Computed values

A bromine interstitial defect in rhodium metal (Fm-3m) (lowest-energy site, Br coordinated by 6 Rh) was studied in r²SCAN, where its minimum Br-Rh distance equals 2.25 Å and its d(Br–nearest ideal Rh site) equals 1.90 Å.